Relaxed structures from a DFT study of an O vacancy near the interface of HfO2/SiO2 on Si(001) (model 2)

They can include metastable forms and reference structures, such as a clean host or a free molecule. Learned potentials proposed many of the starting structures, and made any amorphous part.

A periodic cell (H4Hf33O129Si122, charge +1, net moment 1 μB), relaxed in r2SCAN:
288
Lattice="10.8885 0 0 0 10.8885 0 -0.2638 -0.329 39.0348" pbc="T T T"
O 2.756 8 0.242
O 7.987 7.968 0.207
O 2.703 2.535 0.343
Si 7.38 1.604 0.633
Si 1.667 6.828 0.602
Si 9.062 9.155 0.569
Si 1.622 1.373 0.732
Si 8.998 3.417 0.717
Si 6.884 6.876 0.742
Si 3.858 9.127 0.733
Si 3.78 3.669 0.81
Si 10.804 7.983 1.737
Si 5.492 2.485 1.863
Si 10.801 2.491 1.936
Si 8.06 5.205 1.929
Si 2.704 10.677 2.038
Si 8.117 10.736 2.039
Si 2.648 5.269 2.075
Si 5.387 8.014 2.108
Si 9.49 6.608 3.213
Si 4.117 1.164 3.314
Si 1.228 3.898 3.338
Si 6.718 3.884 3.331
Si 1.244 9.299 3.264
Si 9.545 1.122 3.384
Si 4.043 6.595 3.413
Si 6.723 9.418 3.41
Si 2.683 2.536 4.633
Si 8.133 7.975 4.632
Si 8.122 2.521 4.664
Si 5.384 5.216 4.735
Si 10.788 5.276 4.681
Si 2.623 7.973 4.668
Si -0.028 10.643 4.722
Si 5.371 10.728 4.776
Si 1.343 1.158 6.019
Si 9.448 3.897 6.041
Si 1.284 6.613 6.039
Si 6.765 6.614 6.021
Si 6.764 1.198 6.071
Si 4.003 3.876 6.07
Si 3.98 9.329 6.055
Si 9.466 9.309 6.059
Si -0.044 2.522 7.362
Si 5.396 2.542 7.426
Si 2.642 5.26 7.405
Si 8.095 5.257 7.403
Si 5.37 7.958 7.378
Si 10.826 7.957 7.417
Si 2.651 10.696 7.423
Si 8.101 10.692 7.406
Si 9.473 1.178 8.742
Si 1.286 3.889 8.75
Si 6.729 9.314 8.745
Si 4.033 1.163 8.754
Si 6.745 3.919 8.791
Si 4.007 6.619 8.772
Si 9.455 6.604 8.765
Si 1.283 9.33 8.778
Si 2.675 2.539 10.084
Si 8.151 2.566 10.124
Si 10.796 5.233 10.114
Si 5.365 5.268 10.143
Si 8.09 7.961 10.116
Si 5.376 10.676 10.097
Si 10.772 10.668 10.112
Si 2.652 7.987 10.152
Si 1.278 1.166 11.371
Si 6.775 1.153 11.391
Si 4.022 3.879 11.486
Si 1.24 6.603 11.462
Si 6.74 6.623 11.503
Si 9.41 9.315 11.514
Si 4.03 9.357 11.513
Si 9.483 3.922 11.565
Si 0.03 2.499 12.814
Si 5.449 2.476 12.762
Si 2.611 5.254 12.793
Si 8.046 10.722 12.842
Si 2.595 10.753 12.77
Si 8.055 5.276 12.928
Si 10.75 7.924 12.868
Si 5.431 8.019 12.876
Si 3.972 1.239 14.098
Si 9.5 1.163 14.121
Si 4.013 6.61 14.098
Si 1.264 9.344 14.106
Si 1.37 3.84 14.237
Si 6.726 3.797 14.238
Si 6.671 9.471 14.328
Si 9.344 6.675 14.366
Si 4.963 4.883 15.325
Si 3.387 3.109 15.426
Si 10.528 4.91 15.385
Si 2.817 8.154 15.369
Si 8.371 2.639 15.532
Si 4.878 10.529 15.549
Si 10.653 10.521 15.454
Si 8.28 8.45 15.704
O 9.42 3.832 15.916
O 3.879 9.278 15.919
O 9.529 9.457 16.04
H 0.415 0.268 16.634
H 5.265 5.226 16.746
O 0.417 5.329 16.736
O 2.099 7.444 16.651
O 8.023 1.867 16.931
O 5.051 0.386 17.005
O 3.785 2.706 17.001
O 7.553 8.306 17.193
Si 1.171 6.474 17.521
Si 4.636 1.676 17.908
O 0.01 7.379 18.194
Si 7.586 1.447 18.431
O 7.553 10.698 18.525
O 6.067 2.058 18.617
O 2.091 5.629 18.564
Si 7.56 9.087 18.616
O 3.568 1.477 19.147
O 3.885 7.413 19.115
O 4.147 9.943 19.427
O 8.637 2.027 19.533
O 6.318 8.52 19.531
O 8.869 8.588 19.454
Si 10.336 7.904 19.595
Si 3.043 6.172 19.727
Si 4.745 8.529 19.904
Si 3.611 0.321 20.238
O 4.129 5.129 20.276
O 0.56 8.774 20.316
O 9.959 6.592 20.548
O 10.465 3.792 20.588
O 6.737 5.824 20.737
Si 9.632 2.387 20.787
O 2.003 6.566 20.943
O 2.203 -0.13 20.961
O 10.709 1.137 20.993
Si 5.398 5.11 21.272
O 4.542 0.694 21.495
O 4.244 8.363 21.464
Hf 8.229 6.73 21.644
O 5.606 3.561 21.655
Hf 1.942 8.508 21.737
O 6.952 10.472 21.736
Hf 0.223 5.264 21.81
Si 0.991 0.537 21.919
O 8.755 2.434 22.166
O 9.076 8.662 22.241
Si 5.657 0.228 22.519
O 6.799 7.953 22.66
Si 7.666 9.36 22.689
O 0.657 10.018 22.71
O 9.133 5.456 22.768
O 5.066 5.737 22.801
O 1.634 1.592 22.922
O 0.544 7.359 22.986
O -0.045 3.774 23.102
O 2.011 5.037 23.152
O 6.048 1.508 23.453
Hf 5.412 3.543 23.581
Hf 4.901 7.702 23.645
O 2.905 8.187 23.558
O 5.36 10.005 23.703
Hf 9.068 3.336 23.89
Hf 10.333 8.854 24.009
Hf 1.578 3.191 24.111
O 8.084 10.05 24.096
O 3.66 2.907 24.304
O 7.167 4.024 24.301
Hf 1.956 6.562 24.494
O 8.907 7.716 24.976
Hf 6.624 0.381 25.223
O 10.694 2.392 25.18
O 3.821 6.515 25.204
O 8.201 1.874 25.263
O 6.116 7.525 25.328
O 0.648 5.253 25.421
O 0.007 10.269 25.396
O 0.614 7.848 25.605
O 9.134 4.443 25.878
O 5.238 4.374 25.976
O 5.772 1.952 26.116
O 1.954 3.245 26.139
Hf 9.918 6.349 26.111
Hf 9.746 0.84 26.257
Hf 3.895 2.792 26.377
Hf 7.185 3.552 26.408
Hf 7.471 8.576 26.459
O 5.671 10.039 26.468
O 8.165 10.501 26.564
Hf 5.2 6.277 26.808
Hf 0.132 3.716 26.977
Hf 1.133 9.453 27.063
O 3.044 8.912 27.187
O 3.327 1.028 27.264
O 7.11 5.343 27.387
O 9.008 7.66 27.482
O 9.59 2.317 27.692
O 0.018 0.106 27.869
O 10.621 5.558 27.881
O 6.322 7.817 27.932
Hf 4.458 10.249 28.131
O 3.644 3.593 28.241
O 3.695 6.337 28.171
O 7.062 2.818 28.366
O 0.721 8.054 28.407
O 0.945 2.8 28.576
Hf 2.789 1.986 29.115
O 6.398 10.284 29.137
Hf 9.908 7.13 29.235
Hf 2.678 7.837 29.199
O 2.365 10.143 29.185
Hf 10.428 1.422 29.44
Hf 7.019 4.674 29.352
O 4.497 0.969 29.497
O 4.425 8.707 29.623
Hf 6.451 1.374 29.801
Hf 4.086 4.933 29.791
O 8.807 5.523 29.772
O 5.878 6.225 30.032
Hf 6.351 8.254 29.961
O 8.502 0.932 30.142
O 5.497 3.51 30.241
O 8.537 8.419 30.159
O 1.435 1.318 30.471
O 2.761 6.248 30.546
O 10.599 10.429 30.586
O 2.885 3.314 30.82
O -0.174 6.417 31.001
O 1.532 8.295 30.957
O 10.466 2.876 31.1
Hf 1.714 10.247 31.093
O 7.745 3.945 31.338
Hf 8.777 10.178 31.279
Hf 9.664 4.714 31.512
O 6.255 1.52 31.762
O 6.823 9.575 31.751
Hf 1.401 2.749 32.027
Hf 1.481 6.596 32.107
O 3.412 9.878 32.096
Hf 6.082 3.389 32.225
O 4.596 5.107 32.315
O 5.921 7.428 32.373
O 0.923 4.636 32.492
O 1.259 0.657 32.832
Si 6.461 8.789 33.124
Si 4.864 6.445 33.176
O 9.178 10.379 33.232
O 9.083 5.303 33.269
O 3.541 7.522 33.392
Si 3.69 9.289 33.541
O 0.696 7.565 33.623
O 5.243 9.415 33.985
O 7.71 8.491 34.085
O 6.287 3.518 34.161
Si 1.687 0.618 34.392
O 1.779 2.398 34.403
O 5.64 6.07 34.547
O 2.809 10.295 34.537
Si 8.813 9.593 34.614
Si 9.352 5.055 34.833
O 10.347 3.74 34.955
Si 0.145 7.574 35.13
Si 6.372 4.734 35.197
O 10.097 8.881 35.289
Si 0.961 3.442 35.502
O 10.12 6.293 35.5
O 0.687 0.355 35.614
O 7.932 4.935 35.591
O 1.775 4.807 35.73
O 8.082 10.44 35.791
O 1.43 7.449 36.122
O 5.532 4.389 36.507
Si 1.987 6.067 36.782
O 0.851 2.599 36.866
Si 0.285 1.086 37.026
O 3.587 6.176 36.986
O 9.581 1.105 37.188
Si 8.416 -0.021 37.326
Si 4.721 5.203 37.628
O 7.151 0.65 38.099
O 1.172 5.78 38.159
O 9.029 9.615 38.171
O 0.949 0.382 38.306
H 9.096 3.497 38.368
O 3.99 4.062 38.473
O 5.778 6.071 38.462
H 4.222 9.382 38.552

A periodic cell (H4Hf33O129Si122, charge +2), relaxed in r2SCAN:
288
Lattice="10.8885 0 0 0 10.8885 0 -0.2638 -0.329 39.0348" pbc="T T T"
O 7.945 7.998 0.191
O 2.705 8.044 0.261
O 2.653 2.582 0.364
Si 7.344 1.637 0.638
Si 9.018 9.183 0.575
Si 8.961 3.448 0.728
Si 1.612 6.884 0.658
Si 6.837 6.904 0.718
Si 3.812 9.171 0.744
Si 1.572 1.426 0.772
Si 3.73 3.711 0.842
Si 10.753 8.03 1.773
Si 5.454 2.52 1.869
Si 8.018 5.244 1.924
Si 10.756 2.536 1.969
Si 8.078 10.768 2.042
Si 2.604 5.31 2.106
Si 5.349 8.044 2.098
Si 2.663 10.718 2.054
Si 9.444 6.638 3.225
Si 4.083 1.2 3.325
Si 6.685 3.918 3.334
Si 1.207 9.341 3.285
Si 9.504 1.151 3.397
Si 1.189 3.937 3.366
Si 4.015 6.634 3.423
Si 6.686 9.444 3.408
Si 2.651 2.57 4.646
Si 8.095 8.008 4.641
Si 8.086 2.555 4.671
Si 5.355 5.251 4.741
Si 10.748 5.314 4.698
Si 2.594 8.01 4.678
Si 10.826 10.681 4.739
Si 5.339 10.758 4.778
Si 1.314 1.192 6.031
Si 1.256 6.648 6.047
Si 6.735 6.645 6.03
Si 6.733 1.227 6.075
Si 3.976 3.911 6.077
Si 9.415 3.925 6.051
Si 9.434 9.34 6.067
Si 3.952 9.362 6.063
Si 5.37 2.574 7.429
Si 10.817 2.555 7.371
Si 2.614 5.292 7.41
Si 8.067 5.288 7.411
Si 5.343 7.989 7.384
Si 10.802 7.992 7.422
Si 2.626 10.728 7.43
Si 8.074 10.725 7.411
Si 9.45 1.207 8.748
Si 6.706 9.343 8.748
Si 4.011 1.194 8.757
Si 1.264 3.917 8.756
Si 6.721 3.946 8.796
Si 3.982 6.648 8.776
Si 9.438 6.631 8.764
Si 1.26 9.363 8.786
Si 2.654 2.565 10.088
Si 8.131 2.595 10.128
Si 5.341 5.295 10.144
Si 10.776 5.261 10.118
Si 8.079 7.99 10.109
Si 5.356 10.707 10.098
Si 10.754 10.703 10.12
Si 2.631 8.017 10.155
Si 1.26 1.198 11.384
Si 6.758 1.179 11.393
Si 4.003 3.901 11.487
Si 1.223 6.628 11.463
Si 6.735 6.645 11.487
Si 9.396 9.341 11.513
Si 4.013 9.388 11.511
Si 9.469 3.947 11.569
Si 0.019 2.536 12.831
Si 5.434 2.501 12.763
Si 2.595 5.276 12.792
Si 5.437 8.049 12.846
Si 8.039 10.749 12.839
Si 2.577 10.777 12.778
Si 8.036 5.296 12.925
Si 10.737 7.95 12.866
Si 9.494 1.182 14.127
Si 3.959 1.265 14.1
Si 4.031 6.631 14.053
Si 1.251 9.361 14.116
Si 6.714 3.816 14.244
Si 1.36 3.879 14.262
Si 6.665 9.491 14.314
Si 9.331 6.692 14.354
Si 4.955 4.917 15.319
Si 2.846 8.165 15.32
Si 3.385 3.139 15.427
Si 10.502 4.938 15.401
Si 8.36 2.653 15.535
Si 4.878 10.545 15.53
Si 10.641 10.538 15.463
Si 8.275 8.464 15.682
O 9.403 3.848 15.928
O 3.879 9.297 15.912
O 9.505 9.483 16.053
O 2.201 7.36 16.588
H 0.395 0.282 16.651
H 5.248 5.274 16.739
O 0.323 5.387 16.788
O 5.072 0.386 17
O 8.028 1.883 16.951
O 3.807 2.727 17.004
O 7.561 8.302 17.195
Si 1.195 6.507 17.475
Si 4.643 1.676 17.89
O 0.122 7.568 18.092
Si 7.585 1.446 18.435
O 7.606 10.691 18.549
O 6.064 2.034 18.64
O 2.057 5.654 18.566
Si 7.576 9.087 18.6
O 3.564 1.454 19.123
O 3.972 7.34 19.108
O 4.117 9.899 19.42
Si 10.413 7.932 19.517
O 8.846 8.481 19.491
O 8.605 2.02 19.576
O 6.351 8.543 19.564
Si 3.055 6.141 19.71
Si 4.765 8.504 19.883
Si 3.636 0.313 20.218
O 4.083 5.044 20.281
O 0.551 8.83 20.326
O 10.071 6.564 20.371
O 6.67 5.832 20.626
O 10.477 3.684 20.681
Si 9.634 2.283 20.808
O 10.699 1.019 20.924
O 2.049 6.608 20.926
O 2.251 -0.122 21.003
Si 5.391 5.07 21.228
Hf 8.199 6.879 21.292
O 4.606 0.702 21.444
O 4.261 8.354 21.448
O 5.657 3.549 21.683
Hf 1.984 8.512 21.687
Hf 0.106 5.262 21.78
Si 0.982 0.514 21.902
O 7.022 10.557 21.853
O 8.827 2.268 22.24
O 9.075 8.748 22.258
Si 5.651 0.258 22.544
O 9.058 5.65 22.472
O 6.782 7.954 22.521
Si 7.631 9.339 22.734
O 0.7 10.004 22.731
O 5.058 5.717 22.765
O 1.489 1.66 22.89
O 0.566 7.32 22.945
O 1.988 4.973 23.086
O 10.679 3.96 23.303
O 5.975 1.509 23.548
Hf 4.908 7.718 23.542
O 2.902 8.165 23.522
Hf 5.376 3.61 23.605
O 5.3 9.983 23.659
Hf 10.367 8.766 23.914
Hf 9.017 3.141 23.971
Hf 1.511 3.218 24.123
O 3.631 2.902 24.31
O 7.907 9.838 24.265
O 7.184 3.932 24.355
Hf 1.982 6.5 24.404
O 8.988 7.563 24.886
O 10.659 2.315 25.243
O 3.833 6.517 25.153
O 6.168 7.482 25.204
Hf 6.548 0.332 25.275
O 8.175 1.768 25.369
O 0.738 5.172 25.428
O -0.105 10.165 25.38
O 0.678 7.76 25.576
O 5.232 4.346 25.897
O 9.091 4.375 25.997
Hf 9.991 6.226 26.058
O 1.944 3.173 26.155
Hf 9.735 0.745 26.343
O 5.778 1.902 26.283
Hf 7.622 8.512 26.278
Hf 3.868 2.732 26.391
O 5.581 9.967 26.419
Hf 7.13 3.496 26.475
Hf 5.246 6.303 26.666
O 8.127 10.45 26.658
Hf 1.066 9.302 26.97
Hf 0.168 3.6 27.053
O 3.305 0.988 27.257
O 2.973 8.965 27.32
O 9.132 7.591 27.37
O 6.845 5.179 27.574
O 9.677 2.197 27.807
O 6.462 7.733 27.766
O 0.084 -0.046 27.888
O -0.179 5.478 27.874
O 3.852 6.274 28.136
Hf 4.5 10.267 28.132
O 3.801 3.518 28.288
O 7.13 2.792 28.526
O 0.808 8.05 28.498
O 1.094 2.638 28.572
O 6.486 10.152 29.001
Hf 2.885 1.805 29.213
Hf 10.01 7.041 29.187
Hf 2.764 7.758 29.194
O 4.798 1.123 29.294
Hf 10.599 1.282 29.517
Hf 7.119 4.603 29.542
O 4.519 8.644 29.527
O 2.724 10.488 29.457
Hf 6.73 1.127 29.695
Hf 4.001 4.852 29.773
O 8.863 5.452 29.768
Hf 6.465 8.182 29.775
O 5.875 6.17 29.981
O 8.639 8.324 30.008
O 8.716 0.673 30.125
O 2.556 6.021 30.322
O 1.503 1.305 30.62
O 5.508 3.782 30.685
O -0.063 10.258 30.7
O 2.943 3.302 30.848
O -0.112 6.496 30.964
O 1.998 8.284 31.046
O 10.55 2.85 31.077
O 7.993 3.686 31.285
Hf 8.978 9.96 31.3
Hf 1.941 10.265 31.306
Hf 9.823 4.743 31.521
O 6.446 1.256 31.643
O 6.965 9.34 31.576
Hf 1.432 2.768 32.086
Hf 1.614 6.588 32.194
Hf 6.431 3.068 32.26
O 3.538 10.129 32.428
O 0.859 4.654 32.468
O 5.489 7.718 32.709
O 1.371 0.748 32.975
O 3.35 6.239 33.128
Si 6.468 8.957 33.082
O 8.991 5.312 33.177
O 9.121 10.423 33.225
O 0.65 7.578 33.587
Si 4.464 7.125 33.857
Si 4.054 9.997 33.941
O 5.676 10.148 33.86
O 5.914 3.807 33.977
O 7.712 8.496 34.015
O 1.665 2.652 34.43
Si 1.81 0.951 34.53
O 3.806 8.482 34.523
Si 8.758 9.623 34.614
O 3.281 0.299 34.77
Si 9.197 5.151 34.774
O 5.464 6.303 34.815
O 10.19 3.85 34.972
Si 0.077 7.634 35.099
Si 6.149 4.873 35.174
O 10.095 8.985 35.246
O 7.748 4.967 35.447
O 9.939 6.417 35.408
Si 0.795 3.601 35.56
O 0.806 0.452 35.664
O 1.605 4.95 35.775
O 8.003 10.427 35.796
O 1.301 7.52 36.152
O 5.402 4.374 36.491
Si 1.889 6.168 36.843
O 0.72 2.703 36.885
Si 0.251 1.15 37.046
O 3.497 6.22 37.008
O 9.543 1.1 37.1
Si 8.377 -0.01 37.324
Si 4.64 5.233 37.633
O 7.128 0.684 38.098
O 1.079 5.858 38.21
O 9.002 9.64 38.173
O 0.877 0.46 38.341
H 9.071 3.506 38.374
O 5.745 6.09 38.421
O 3.916 4.115 38.502
H 4.165 9.422 38.555

A periodic cell (H4Hf33O129Si122, charge +1, net moment 1 μB), relaxed in r2SCAN:
288
Lattice="10.8885 0 0 0 10.8885 0 -0.2638 -0.329 39.0348" pbc="T T T"
O 7.896 7.961 0.203
O 2.66 8.038 0.275
O 2.621 2.548 0.365
Si 8.967 9.147 0.588
Si 7.302 1.606 0.65
Si 8.919 3.418 0.73
Si 1.563 6.879 0.653
Si 6.774 6.873 0.714
Si 1.542 1.388 0.76
Si 3.696 3.69 0.809
Si 3.778 9.153 0.754
Si 10.709 8.007 1.786
Si 5.412 2.501 1.865
Si 7.97 5.215 1.919
Si 10.721 2.501 1.957
Si 2.567 5.287 2.082
Si 5.308 8.019 2.11
Si 2.627 10.695 2.066
Si 8.035 10.737 2.055
Si 9.401 6.606 3.226
Si 4.048 1.179 3.327
Si 1.157 3.908 3.35
Si 6.646 3.889 3.335
Si 1.169 9.316 3.292
Si 9.472 1.122 3.397
Si 3.971 6.601 3.421
Si 6.647 9.414 3.42
Si 2.615 2.546 4.645
Si 8.059 7.976 4.647
Si 8.052 2.525 4.67
Si 5.316 5.222 4.741
Si 10.714 5.28 4.69
Si 2.555 7.979 4.681
Si 10.791 10.655 4.745
Si 5.301 10.733 4.783
Si 1.282 1.165 6.033
Si 9.383 3.894 6.05
Si 1.218 6.614 6.046
Si 6.699 6.613 6.034
Si 6.702 1.196 6.078
Si 3.942 3.881 6.08
Si 3.917 9.332 6.065
Si 9.401 9.309 6.071
Si 5.338 2.543 7.431
Si 10.785 2.525 7.374
Si 2.581 5.262 7.413
Si 8.036 5.256 7.411
Si 5.31 7.96 7.388
Si 10.767 7.957 7.425
Si 2.593 10.698 7.433
Si 8.041 10.693 7.415
Si 3.981 1.161 8.76
Si 9.421 1.173 8.75
Si 1.234 3.886 8.76
Si 6.693 3.913 8.798
Si 3.953 6.616 8.78
Si 9.403 6.598 8.771
Si 1.23 9.325 8.786
Si 6.676 9.31 8.754
Si 2.627 2.535 10.091
Si 8.102 2.562 10.131
Si 10.747 5.23 10.122
Si 5.316 5.263 10.148
Si 8.043 7.955 10.121
Si 5.327 10.674 10.104
Si 10.724 10.663 10.118
Si 2.604 7.984 10.159
Si 6.731 1.145 11.398
Si 1.236 1.155 11.375
Si 3.98 3.87 11.492
Si 1.197 6.595 11.469
Si 6.701 6.609 11.505
Si 9.369 9.306 11.518
Si 3.988 9.35 11.518
Si 9.441 3.913 11.571
Si -0.007 2.49 12.815
Si 5.411 2.47 12.769
Si 2.572 5.243 12.798
Si 2.556 10.745 12.777
Si 8.008 10.712 12.844
Si 8.016 5.263 12.936
Si 10.714 7.917 12.873
Si 5.398 8.009 12.871
Si 9.468 1.149 14.12
Si 3.942 1.224 14.103
Si 3.984 6.599 14.091
Si 1.234 9.331 14.115
Si 1.342 3.819 14.241
Si 6.694 3.781 14.252
Si 6.646 9.448 14.326
Si 9.318 6.657 14.367
Si 4.932 4.878 15.328
Si 3.37 3.094 15.435
Si 10.502 4.889 15.383
Si 2.797 8.141 15.367
Si 8.347 2.619 15.54
Si 4.862 10.509 15.54
Si 10.623 10.511 15.456
Si 8.262 8.427 15.7
O 9.388 3.82 15.919
O 3.853 9.269 15.923
O 9.502 9.444 16.041
H 0.379 0.264 16.636
O 2.102 7.407 16.647
H 5.228 5.23 16.747
O 0.403 5.295 16.732
O 8.033 1.834 16.943
O 5.072 0.366 16.991
O 3.809 2.692 17.004
O 7.554 8.266 17.197
Si 1.179 6.427 17.51
Si 4.656 1.65 17.9
O 0.025 7.337 18.188
Si 7.603 1.403 18.441
O 2.109 5.566 18.535
O 7.575 10.654 18.536
O 6.084 2.015 18.628
Si 7.576 9.043 18.621
O 3.579 1.426 19.126
O 3.924 7.327 19.072
O 4.128 9.87 19.368
O 8.663 1.969 19.545
O 6.328 8.483 19.532
O 8.873 8.517 19.467
Si 10.354 7.851 19.591
Si 3.075 6.093 19.694
Si 4.749 8.469 19.857
Si 3.643 0.258 20.202
O 4.159 5.053 20.255
O 0.576 8.727 20.308
O 9.994 6.533 20.54
O 10.507 3.716 20.593
O 6.769 5.723 20.733
Si 9.67 2.313 20.793
O 2.037 6.497 20.909
O -0.135 1.069 20.997
O 2.252 10.704 20.96
Si 5.412 5.035 21.275
O 4.628 0.619 21.418
O 4.238 8.309 21.414
Hf 8.253 6.652 21.616
O 5.605 3.488 21.676
Hf 1.993 8.442 21.691
Hf 0.261 5.191 21.803
O 7.034 10.436 21.796
Si 1.04 0.474 21.922
O 8.807 2.358 22.181
O 9.096 8.622 22.276
Si 5.68 0.158 22.508
O 6.807 7.869 22.589
O 9.166 5.374 22.731
Si 7.662 9.265 22.727
O 0.712 9.943 22.696
O 5.079 5.687 22.789
O 1.675 1.521 22.94
O 0.59 7.259 22.951
O 0.009 3.72 23.127
O 2.074 4.955 23.14
O 6.046 1.434 23.457
O 2.912 8.129 23.52
Hf 5.445 3.486 23.606
Hf 4.923 7.688 23.607
O 5.314 9.908 23.631
Hf 9.113 3.284 23.891
Hf 10.407 8.746 23.949
Hf 1.641 3.125 24.133
O 7.955 9.843 24.222
O 3.709 2.865 24.349
O 7.22 3.988 24.281
Hf 2.023 6.482 24.459
O 8.987 7.564 24.886
O -0.096 2.343 25.239
O 3.873 6.544 25.202
O 6.183 7.545 25.249
Hf 6.633 0.387 25.253
O 8.272 1.838 25.263
O -0.061 10.191 25.347
O 0.697 5.217 25.427
O 0.696 7.78 25.569
O 9.188 4.374 25.88
O 5.309 4.419 25.978
O 5.827 2.01 26.074
Hf 9.975 6.261 26.108
O 2.045 3.307 26.155
Hf 9.8 0.812 26.291
Hf 7.654 8.584 26.294
Hf 7.235 3.579 26.399
O 5.649 10.085 26.448
Hf 3.955 2.837 26.466
O 8.185 10.529 26.599
Hf 5.328 6.34 26.749
Hf 0.224 3.653 27.026
Hf 1.105 9.327 26.97
O 3.444 1.104 27.333
O 3.014 9.107 27.332
O 7.193 5.378 27.372
O 9.235 7.768 27.365
O 9.707 2.26 27.753
O 6.531 7.852 27.803
O 0.127 -0.001 27.856
O 10.615 5.491 27.918
O 3.884 6.401 28.145
Hf 4.589 10.408 28.199
O 3.773 3.602 28.342
O 7.039 2.904 28.359
O 1.14 2.66 28.529
O 0.886 8.069 28.486
O 6.556 10.381 29.063
Hf 10.01 7.205 29.214
Hf 2.849 7.863 29.211
Hf 2.938 1.914 29.283
Hf 7.09 4.769 29.364
O 4.835 1.244 29.462
Hf 10.653 1.332 29.466
O 4.594 8.785 29.546
O 2.763 10.578 29.493
Hf 6.781 1.397 29.769
Hf 4.17 4.938 29.798
Hf 6.535 8.312 29.802
O 8.727 5.812 29.876
O 8.711 8.548 30.028
O 8.76 0.822 30.075
O 5.968 6.391 30.089
O 2.722 6.158 30.391
O 1.525 1.391 30.646
O -0.076 10.373 30.727
O 8.164 3.595 30.754
O 5.674 3.919 30.774
O 2.996 3.392 30.913
O -0.048 6.484 30.91
O 10.657 2.972 30.963
O 1.973 8.368 31.019
Hf 8.943 10.153 31.311
Hf 1.933 10.333 31.318
Hf 9.806 4.744 31.359
O 6.957 9.417 31.629
O 6.705 1.493 31.775
Hf 1.474 2.869 32.093
Hf 1.648 6.633 32.139
Hf 6.835 3.343 32.27
O 0.776 4.721 32.523
O 3.495 10.17 32.489
O 5.394 7.809 32.766
O 1.338 0.813 32.976
O 8.666 4.62 33.063
Si 6.404 9.027 33.107
O 3.273 6.307 33.273
O 9.11 10.458 33.28
O 0.745 7.849 33.448
O 5.927 3.971 33.903
Si 4.402 7.217 33.938
O 5.636 10.226 33.901
O 7.635 8.522 34.034
Si 4.015 10.066 33.997
Si 1.75 0.97 34.532
O 1.608 2.663 34.479
Si 9.1 4.983 34.626
O 3.771 8.572 34.631
Si 8.71 9.614 34.619
O 9.944 6.333 34.728
O 3.223 0.356 34.826
O 5.429 6.421 34.898
Si 0.045 7.624 34.875
O 10.09 3.766 35.077
Si 6.112 4.971 35.149
O 9.991 8.874 35.256
O 7.721 5.086 35.449
O 0.722 0.439 35.648
Si 0.72 3.549 35.605
O 1.522 4.894 35.813
O 7.98 10.416 35.825
O 1.142 7.418 36.053
O 5.365 4.411 36.454
Si 1.791 6.145 36.815
O 0.678 2.658 36.94
O 3.4 6.211 37.012
Si 0.213 1.103 37.056
O 9.507 1.071 37.176
Si 8.338 -0.041 37.346
Si 4.57 5.23 37.598
O 7.081 0.644 38.123
O 0.995 5.886 38.206
O 8.956 9.605 38.198
O 0.866 0.398 38.339
H 9.02 3.479 38.376
O 5.652 6.084 38.433
O 3.876 4.078 38.461
H 4.137 9.405 38.571
